Simulation summary

interface between Mo and GaAs(001) by r2SCAN with HSE06 band edges (remark: this method failed a lab check: a barrier's change between two contacts on one III–V crystal; this method failed a lab check: a barrier's change between two nitrides or other such compounds on Si or Ge) → electron barrier height 0.719 eV, hole barrier height 0.507 eV [experiment: Mo on GaAs: Schottky barrier for electrons = 0.9 eV (300 K, n-type), Schottky barrier for holes = 0.575 eV (p++ heavily doped)]
orthorhombic Ag₃Sn(100)/orthorhombic AlGaN₂(010) [wurtzite (10-10)] by r2SCAN+rVV10 → shortest distance across the interface 2.18 Å, interface dipole -0.0855 eV
hexagonal BN(0001)/tetragonal CuInS₂(101) stack by r2SCAN+rVV10 with HSE06 band edges → valence band discontinuity ΔEv (positive if higher in BN) -1.26 eV, conduction band discontinuity ΔEc (positive if higher in BN) 3.07 eV
orthorhombic Pd₂B(110)/trigonal CaZn₂As₂(0001) by r2SCAN+rVV10 → shortest distance across the interface 2.51 Å, interface dipole -0.162 eV
2L-Nb₂GeTe₄ by r2SCAN+rVV10 (remark: this method failed a lab check: work of separation) → work of adhesion 0.315 J m⁻²
Sn(100)/LaAlO₃(101̄4) stack by r2SCAN+rVV10 (remark: this method failed a lab check: a work of adhesion's change between two substrates) → interfacial work of separation 0.780 J m⁻², work of adhesion (capped at twice the metal surface energy) 0.778 J m⁻², contact angle (CA) 71.9 °
half-Heusler YNiSb(100)/cubic Ge(100) by r2SCAN+rVV10 → interfacial work of separation 1.78 J m⁻², shortest distance across the interface 2.23 Å, interface dipole -0.770 eV
NaCl-type TbAs(100)/cubic SrS(100) by r2SCAN+rVV10 → shortest distance across the interface 2.91 Å, interface dipole 1.38 eV
Pm-3m TbMg(110) on Cmcm CaPtO3(110) by r2SCAN+rVV10 → shortest distance across the interface 1.95 Å, interface dipole -1.71 eV
interface between Sb and Ga₂AsP(110) by r2SCAN → interfacial energy σ 0.616 J m⁻²
cubic InAs(110)/orthorhombic SrN₆(011) by r2SCAN+rVV10 → interfacial work of separation 0.565 J m⁻², shortest distance across the interface 2.37 Å, interface dipole 0.303 eV
ordered CdSe₀.₂S₀.₈ (space group R3m) by r2SCAN → bulk modulus B0 58 GPa
Au(111)/baddeleyite-type HfO₂(1̄11) stack by r2SCAN+rVV10 with HSE06 band edges → electron barrier height 2.43 eV [experiment: Au on HfO2: Schottky barrier for electrons = 3.7 eV (film, internal photoemission)]
hexagonal Mo₂GaC(0001)/cubic Ge(111) by r2SCAN+rVV10 → shortest distance across the interface 2.50 Å, interface dipole -0.0525 eV
1L-MoSSe (S side down)/Tl(0001) interface by r2SCAN+rVV10 → rigid work of separation 0.515 J m⁻², height of the monolayer above the substrate surface 3.04 Å, contact work function 3.58 eV, vacuum-level shift ΔE_vac upon sheet adsorption 0.310 eV
body-centered cubic Li(100)/cubic GaN(110) by r2SCAN+rVV10 → shortest distance across the interface 1.92 Å, interface dipole -1.55 eV
hexagonal YSi₂(101̄1)/α-Co₂Si(101) by r2SCAN+rVV10 → interfacial work of separation 3.89 J m⁻², shortest distance across the interface 2.20 Å, work function difference (YSi₂ minus Co₂Si) -0.843 eV
cubic BaNbO₃(100)/cubic InP(100), coincidence cell 2 by r2SCAN+rVV10 → shortest distance across the interface 2.27 Å, interface dipole -1.35 eV
rhombohedral ZnPdF₆(011̄2)/rhombohedral InGaZnO₄(112̄0) stack by r2SCAN+rVV10 with HSE06 band edges → valence band discontinuity ΔEv (positive if higher in ZnPdF₆) -2.56 eV, conduction band discontinuity ΔEc (positive if higher in ZnPdF₆) -1.65 eV
Fm-3m Pt(111) on P41212 SiO2(101) by r2SCAN+rVV10 with HSE06 band edges (remark: this method failed a lab check: a barrier's change between two metals on one substrate) → electron barrier height 3.85 eV, hole barrier height 3.70 eV [experiment: Pt on SiO2 (amorphous): Schottky barrier for electrons = 4.4 eV (film)]
vertical SnSe₂/TiNBr heterostructure of monolayers by r2SCAN+rVV10 with HSE06 band edges (remark: this method failed a lab check: barrier for holes) → valence band discontinuity ΔEv (positive if higher in TiNBr) -0.431 eV
junction between β-AlGaO₃ and β-Ga₂O₃, coherently strained to (001)-oriented β-AlGaO₃ by a dielectric-dependent hybrid + SOC → conduction band discontinuity ΔEc (positive if higher in β-Ga₂O₃) -0.994 eV, computed Eg(β-AlGaO₃) 6.35 eV, computed Eg(β-Ga₂O₃) 5.26 eV
rhombohedral CuAlO₂(011̄2)/cubic BAs(110) by r2SCAN+rVV10 → interfacial work of separation 0.464 J m⁻², shortest distance across the interface 1.48 Å, interface dipole -0.690 eV
P63/mmc Co(0001) on P63/mmc BN(0001) by r2SCAN+rVV10 with HSE06 band edges (remark: this method failed a lab check: a barrier's change between two metals on one substrate) → electron barrier height 2.41 eV, hole barrier height 3.11 eV
hexagonal TaB₂(101̄1)/cubic YZn(110) by r2SCAN+rVV10 → interfacial work of separation 2.94 J m⁻², shortest distance across the interface 2.24 Å, work function difference (TaB₂ minus YZn) 0.798 eV
vertical GeS/PbI₂ heterostructure of monolayers by r2SCAN+rVV10 → interlayer binding energy 12.3 meV/Å^2, vdW gap width 3.48 Å, interface dipole 0.102 eV
a-Al₂O₃–Y₃Pd interface by r2SCAN with HSE06 band edges (remark: a learned potential made the glass; doubtful) → hole barrier height 4.92 eV
tetragonal AgAlS₂(110)/monoclinic AlNbO₄(110) stack by r2SCAN+rVV10 with HSE06 band edges → valence band discontinuity ΔEv (positive if higher in AgAlS₂) 2.41 eV, conduction band discontinuity ΔEc (positive if higher in AgAlS₂) 0.481 eV
vertical InOBr/ZrSeS heterostructure of monolayers by r2SCAN+rVV10 with HSE06 band edges → conduction band discontinuity ΔEc (positive if higher in InOBr) 0.586 eV
orthorhombic InI(111)/tetragonal AgInS₂(110) stack by r2SCAN+rVV10 with HSE06 band edges → valence band discontinuity ΔEv (positive if higher in InI) 0.821 eV, conduction band discontinuity ΔEc (positive if higher in InI) 0.784 eV
TaN(101̄0) [P6̄2m]/hexagonal perovskite Ba₅Nb₄O₁₅(0001) interface by r2SCAN+rVV10 with HSE06 band edges (remark: this method failed a lab check: a barrier's change between two metals on one substrate) → electron barrier height 0.234 eV, hole barrier height 3.87 eV
a-Al₂O₃–FeRu interface by r2SCAN with HSE06 band edges (remark: a learned potential made the glass; doubtful) → hole barrier height 3.99 eV